Computed values

Crystal  Symmetry  System  Functional  Work function [eV]
Na13Pb2  P-1  (0 1 2) surface  r2SCAN  2.72
W3Mo  Fm-3m  (211) surface  r2SCAN  4.23
Li4RuH5  I4/m  (1 1 2) surface  PBEsol  2.72
fluorite-type ScH2  Fm-3m  (331) surface  r2SCAN  2.43
NdNiO3  Pnma  (0 0 1) surface  r2SCAN  5.73
FeTi4S8  C2/m  (3 1 -2) surface  r2SCAN  5.12
Ti2Pd2Cu  Cmcm  (0 1 0) surface  r2SCAN  4.31
Fe13Ge2  P-1  (1 -2 1) surface  PBEsol  4.91